Simulation summary

Ge-doped InSb (F-43m, 9.0×10²⁰ cm⁻³, 6.25% of Sb sites substituted), periodic array of neutral dopants, at the undoped r2SCAN+rVV10 lattice, no spin-orbit coupling by TASK on r2SCAN geometries (remark: not checked against measurements) => Fermi level below the valence band edge 0.314 eV, Fermi level below the conduction band edge 0.676 eV
GaSb (F-43m) with Ge on 6.25% of the Sb sites (1.1×10²¹ cm⁻³), periodic array of neutral dopants, at the undoped r2SCAN+rVV10 lattice, no spin-orbit coupling by r2SCAN meta-GGA (remark: not checked against measurements) => Fermi level below the valence band edge (undoped host with as many holes in rigid bands) 0.388 eV, density of states at the Fermi level (undoped host with as many holes in rigid bands) 4.8e+21 per eV per cm³
Hg-doped InAs (F-43m, 5.6×10²⁰ cm⁻³, 3.12% of In sites substituted), periodic array of neutral dopants, at the undoped r2SCAN+rVV10 lattice, no spin-orbit coupling by LAK on r2SCAN geometries (remark: not checked against measurements) => Fermi level below the valence band edge (undoped host with as many holes in rigid bands) 0.176 eV, density of states at the Fermi level (undoped host with as many holes in rigid bands) 4.9e+21 per eV per cm³
heavily carbon-doped BP (F-43m, 2.7×10²¹ dopant atoms/cm³ on 6.25% of the phosphorus sites), periodic array of neutral dopants, at the undoped r2SCAN lattice, no spin-orbit coupling by TASK on r2SCAN geometries (remark: not checked against measurements) => Fermi level below the valence band edge 0.620 eV, Fermi level below the conduction band edge 2.117 eV